Computed values

| Formula | Symmetry | Method | Bulk modulus B [GPa] |
|---|---|---|---|
| TaOsB | Pmma, no. 51 | r2SCAN meta-GGA | 330 |